Computed values

Formula & Symmetry & Case & Theory & Remark & Result \\
\hline
Co6TaW & P-6m2 & +2% biaxial strain in the (10-10) plane & MACE-MPA-0 (machine-learned potential) & - & V/N 12.2 A^3/atom \\
Mn2O5Sb2 & P-3m1 & - & rev-vdW-DF2 & - & a-axis length 3.349 Å; length of lattice vector c 12.65 Å; crystallographic density Dx 5.857 g/cc; ⟨dNN⟩ 2.213 Å; distance from antimony to the closest atom in its first coordination shell 2.187 Å; maximum distance from Sb to its first-shell neighbors 2.187 Å \\
Co6Ge6Hf & P6/mmm & +1.2% biaxial strain in the (0001) plane & DFT-PBE & - & density of states within about 0.4 eV of the Fermi energy 0.692 states/eV per atom \\
RuCo4Ni2 & Cm & -1.6% biaxial strain in the (010) plane & DFT-PBEsol & doubtful & strain energy per atom 8.030 meV atom⁻¹ \\
PtTi2 & Fm-3m & - & WC & - & V/N 18.5 A^3/atom \\
InAuS3 & C2/c & +2.4% biaxial strain in the (100) plane & PET-OMAD-S (machine-learned potential) & - & strain energy per atom 4.115 meV atom⁻¹; ⟨σ∥⟩ (tension positive) 1.251 GPa \\
Co6NbTa & P-6m2 & - & DFT (r2SCAN) & - & density of states within about 0.2 eV of the Fermi energy 0.844 states/eV per atom \\
GeSi2Sn & P3m1 & +1.6% uniaxial strain along [11-20] & DFT-PBE & - & density of states within about 0.2 eV of the Fermi energy 0.049 states/eV per atom; strain energy per atom 2.076 meV atom⁻¹; applied uniaxial stress (σ > 0 for tension) 1.656 GPa \\